Calculations on a C atom (bonded to 1 C at 1.58 Å and 3 Si at 1.89 to 1.96 Å; 1.7 Å from the defect's centre; 3.7 Å into the 4H-SiC from the interface) at a Si vacancy (charge -1; spin moment 1 μB; 2.2 Å into the 4H-SiC from the interface) in a stack of SiO2/4H-SiC(11-20) stack with PBEsol ΔSCF on HSE06 geometries (remark: atoms' shifts narrowly missed their lab check; one small model of the interface; includes a wider rearrangement of the stack; atoms move off their sites) yield an initial-state part of the C 1s shift (relative to the mean line inside the 4H-SiC without the defect) of 0.47 eV and a final-state (screening) part of the C 1s shift (relative to the mean line inside the 4H-SiC without the defect) of -0.02 eV.

Calculations on a C atom (in C12H29N3Ta; bonded to 3 H and C; one of 7 alike) of the adsorbed product of the step Ta(NtBu)(NEt2)3 → Ta(NtBu)(NEt2)2* + NEt2* on clean TiN(100) slab (at a coverage of 0.86/nm²) with r²SCAN ΔSCF on r²SCAN+rVV10 geometries (remark: not checked against measurements; the product may have lower forms) yield an initial-state part of the C 1s shift (relative to C bonded to 3 H and C in gaseous Ta(NtBu)(NEt2)3, C-C 1.53 Å, after adding the adsorbate-free surface's work function) of 0.72 eV.

Calculations on a C atom (in C8H24N4Ta; bonded to 3 H and N; one of 8 alike) of the adsorbed product of the step Ta(NMe2)5 → Ta(NMe2)4* + NMe2* on bare (111)-oriented copper surface (at a coverage of 1.14/nm²) with r²SCAN ΔSCF on r²SCAN+rVV10 geometries (remark: not checked against measurements; the product may have lower forms) yield an initial-state part of the C 1s shift (relative to C bonded to 3 H and N in gaseous Ta(NMe2)5, after adding the adsorbate-free surface's work function) of 2.36 eV.

Calculations on a C atom (in C4H12N2Ti; bonded to 3 H and N; C-N 1.44 Å) of the adsorbed product of the step Ti(NMe2)3* → Ti(NMe2)2* + NMe2* (earlier: Ti(NMe2)4 dissociates at its bond to NMe2) on bare (110)-oriented molybdenum surface (at a coverage of 0.89/nm²) with r²SCAN ΔSCF on r²SCAN+rVV10 geometries (remark: not checked against measurements; the product may have lower forms) yield an initial-state part of the C 1s shift (relative to C bonded to 3 H and N in gaseous Ti(NMe2)4, a mean over 8 such atoms, after adding the adsorbate-free surface's work function) of 1.40 eV.

With r²SCAN ΔSCF on r²SCAN+rVV10 geometries, we obtain for a C atom (in C3H9Si; bonded to 3 H and Si; one of 2 alike) of the adsorbed product of the step SiMe3(NMe2) → SiMe3* + NMe2* on bare hexagonal La2O3(0001) (coverage 0.83 per nm²) (remark: not checked against measurements; the product may have lower forms) an initial-state part of the C 1s shift (relative to C bonded to 3 H and Si in gaseous SiMe3(NMe2)) of 0.28 eV.